Simulation summary

1. Cu₃Te₂ [Cmcm]: PET-OMat-S (machine-learned potential) lowest optical phonon at the zone centre (negative if imaginary) -52.57 cm⁻¹
2. Ag₂PdAl₃ [P3m1]: EAM (force field) (remark: doubtful: it relaxed to a cell whose proportions differ from the given one's by over 8%) lowest optical phonon at the zone centre (negative if imaginary) 33.96 cm⁻¹
3. RbY₂TlSe₄ [P6̄m2]: MACE-MPA-0 (machine-learned potential) lowest optical phonon at the zone centre (negative if imaginary) 32.59 cm⁻¹
4. Fe4Pd4Pt5 [I4/m]: EAM (force field) lowest optical phonon at the zone centre (negative if imaginary) 58.43 cm⁻¹
5. C₁₀Br₈ [P2₁/c]: r2SCAN+D3(BJ) lowest optical phonon at the zone centre (negative if imaginary) 17.60 cm⁻¹
6. BeCd₃SeTe₃ [Amm2]: MACE-MPA-0+D3(BJ) (machine-learned potential) lowest optical phonon at the zone centre (negative if imaginary) 22.08 cm⁻¹
7. ScCo₃B₂ [P6/mmm]: PET-OMat-S (machine-learned potential) lowest optical phonon at the zone centre (negative if imaginary) 153.7 cm⁻¹
8. C₁₀H₁₆N₄O₄ [P2₁/c]: HSE06+D3(BJ) lowest optical phonon at the zone centre (negative if imaginary) 22.57 cm⁻¹